When a neutral La monovacancy (V(La)) in tetragonal BaLa4FeCu4O13 in P4/m, no. 83 (periodic cell with 46 atoms) is calculated with r2SCAN, the N(E) within ~0.4 eV of EF is 0.165 states/eV per atom, the spin polarisation of the electronic states near the Fermi level is 10.49 %, the net magnetic moment of the simulation cell (spin only) is 9.35 μ_B and the maximum spin magnetic moment on a single atom is 3.466 μ_B.

We ran r2SCAN on Zr substituting for Ta in TaNbSi in Fmmm (1 in 12) and found that its N(E) within ~0.4 eV of EF is 0.602 states/eV per atom.

When a neutral Cu monovacancy (V(Cu)) in rhombohedral Ca2Pt3Cu in R-3m, no. 166 (periodic cell with 24 atoms) is calculated with r²SCAN+rVV10, the N(E) within ~0.4 eV of EF is 0.478 states/eV per atom.

When Sn substituting for Si in Ca2Pd6Si in R-3m (1 in 4) is calculated with HSE06, the N(E) within ~0.4 eV of EF is 0.195 states/eV per atom.

When a neutral Al monovacancy (V(Al)) in tetragonal La5GaAl2 in I4/mcm, no. 140 (periodic cell with 32 atoms) is calculated with PBEsol, the N(E) within ~0.4 eV of EF is 1.130 states/eV per atom.

When a neutral Ca vacancy in CaMgSn6 in P4/mmm (32-atom cell) is calculated with HSEsol, the N(E) within ~0.4 eV of EF is 0.399 states/eV per atom.

When a neutral C interstitial (C(i)) in hexagonal Ti2Nb3CN4 in P-6m2, no. 187 (periodic cell with 40 atoms) is calculated with r2SCAN, the N(E) within ~0.4 eV of EF is 0.392 states/eV per atom.

When neutral H at an interstitial site (H(i)) in hexagonal VMo3N4 in P-6m2, no. 187 (periodic cell with 32 atoms) is calculated with r²SCAN-L, the N(E) within ~0.4 eV of EF is 0.385 states/eV per atom.

When a neutral vanadium monovacancy (v(V)) (next to 1 Co and 7 Mn) in rhombohedral V2Mn3CoSi2 in R3m, no. 160 (periodic cell with 32 atoms) is calculated with r2SCAN (remark: doubtful), the N(E) within ~0.4 eV of EF is 0.420 states/eV per atom, the spin polarisation of the electronic states near the Fermi level is -86.76 %, the net magnetic moment of the simulation cell (spin only) is 5 μ_B and the maximum spin magnetic moment on a single atom is 2.194 μ_B.

When Y at the Ta position (Y(Ta)) (site 3 of 3) in 4Ha-TaSe2 (with 6.25% yttrium) is calculated with r²SCAN+D3(BJ) (remark: doubtful: the cells may differ in a second way, such as a distortion that only some of them made, so their differences needn't come from the stated change), the N(E) within ~0.4 eV of EF is 0.522 states/eV per atom.

We ran r2SCAN on Bi substituting for Fe (site 1 of 3) in FeGa in R-3m (1 in 13) and found that its N(E) within ~0.4 eV of EF is 0.496 states/eV per atom, its spin polarisation of the electronic states near the Fermi level is -36.83 %, its net magnetic moment of the simulation cell (spin only) is 28.53 μ_B and its maximum spin magnetic moment on a single atom is 2.631 μ_B.

We ran PBEsol on vanadium at the Au position in A15 Ta3Au in Pm-3n, no. 223 (with 25% vanadium) and found that its N(E) within ~0.4 eV of EF is 0.817 states/eV per atom.

We ran HSE12s+SOC on a neutral Ag antisite on the Nb site (Ag(Nb)) in a sheet of TaNbAgS4 (periodic cell with 28 atoms) and found that its N(E) within ~0.4 eV of EF is 0.322 states/eV per atom.

We ran PBEsol on a neutral Ti monovacancy (V(Ti)) in tetragonal TiCrIr6 in P4/mmm, no. 123 (periodic cell with 32 atoms) and found that its N(E) within ~0.4 eV of EF is 0.795 states/eV per atom, its net magnetic moment of the simulation cell (spin only) is 0.000 μ_B and its maximum spin magnetic moment on a single atom is 0.000 μ_B.

When a neutral Ge antisite on the Al site (Ge(Al)) (site 3 of 3) in orthorhombic Al5Ge in Cmmm, no. 65 (periodic cell with 36 atoms) is calculated with r2SCAN, the N(E) within ~0.4 eV of EF is 0.378 states/eV per atom.

When rhombohedral KReBr6 in R-3, no. 148 is calculated with PBEsol, the N(E) within ~0.4 eV of EF is 0.467 states/eV per atom, the spin polarisation of the electronic states near the Fermi level is 81.79 % and the maximum spin magnetic moment on a single atom is 1.539 μ_B.

We ran r2SCAN on triclinic Ta3WCo6 in P1, no. 1 and found that its N(E) within ~0.4 eV of EF is 0.821 states/eV per atom and its formation energy referenced to the Fdd2 phases of Ta2Co3 and W2Co3 is -3.835 meV per atom.

When orthorhombic BaNb6ZnO9 in I212121, no. 24 (well-separated dopants) is calculated with r²SCAN+D3(BJ), the N(E) within ~0.4 eV of EF is 0.330 states/eV per atom.

We ran PBEsol on Ge at the Sb position (Ge(Sb)) (6-fold site) in super-Cmcm InSb (substituted fraction x = 1/12) (remark: doubtful) and found that its N(E) within ~0.4 eV of EF is 0.378 states/eV per atom.

When a neutral Nb vacancy (site 4 of 6) in TaNb6C3N4 in Cm (42-atom cell) is calculated with r²SCAN+SOC, the N(E) within ~0.4 eV of EF is 0.376 states/eV per atom.

We ran PBEsol on Pt at the Cu position (Pt(Cu)) in trigonal AuCu2InSn4 in P-3m1, no. 164 (substituted fraction x = 1/8) and found that its N(E) within ~0.4 eV of EF is 0.420 states/eV per atom.

We ran r²SCAN+D3(BJ)-ATM on orthorhombic Ge5Si2C in Cmm2, no. 35 (remark: doubtful) and found that its N(E) within ~0.4 eV of EF is 0.062 states/eV per atom.

When Mn at the vanadium position (Mn(V)) (site 2 of 7) in orthorhombic V15Co in Cmmm, no. 65 (with 3.33% manganese) is calculated with HSEsol (remark: doubtful: it relaxed to a cell whose proportions differ from the given one's by over 8%), the N(E) within ~0.4 eV of EF is 0.884 states/eV per atom.

We ran PBEsol on Ti8N3O in C2/m and found that its N(E) within ~0.4 eV of EF is 0.760 states/eV per atom.

When Ga at the Sn position (Ga(Sn)) in tetragonal Rh3Sn in I4/mmm, no. 139 (substituted fraction x = 1/8) is calculated with r2SCAN, the N(E) within ~0.4 eV of EF is 1.015 states/eV per atom.

We ran r2SCAN on Si at the Ge position (Si(Ge)) (site 3 of 5) in tetragonal Ti4ZnGe7 in I-4m2, no. 119 (with 14.3% silicon) and found that its N(E) within ~0.4 eV of EF is 0.370 states/eV per atom.

When Zn at the Ni position (Zn(Ni)) in tetragonal UNi2P2 in I4/mmm, no. 139 (substituted fraction x = 1/10) is calculated with HISS, the N(E) within ~0.4 eV of EF is 0.347 states/eV per atom, the spin polarisation of the electronic states near the Fermi level is -2.37 %, the net magnetic moment of the simulation cell (spin only) is 12.59 μ_B and the maximum spin magnetic moment on a single atom is 1.998 μ_B.

We ran HSE06 on Si substituting for Ge (7-fold site) in Y2PtAl6Ge4 in R-3m (1 in 16) and found that its N(E) within ~0.4 eV of EF is 0.184 states/eV per atom.

We ran r²SCAN+rVV10 on N substituting for S (next to 1 Ti) in Ti2Sn3S6Se4 in P-1 (1 in 12) and found that its N(E) within ~0.4 eV of EF is 0.257 states/eV per atom.

When tetragonal Nb3Au2 in I4/mmm, no. 139 is calculated with SG4, the N(E) within ~0.4 eV of EF is 0.651 states/eV per atom.

We ran SOGGA on Y at the La position (Y(La)) in hexagonal LaAuSi in P-6m2, no. 187 (substituted fraction x = 1/8) and found that its N(E) within ~0.4 eV of EF is 0.681 states/eV per atom.

When Cr at the Hf position (Cr(Hf)) in AlB2-type HfB2 (with 12.5% chromium) is calculated with AM05, the N(E) within ~0.4 eV of EF is 0.212 states/eV per atom.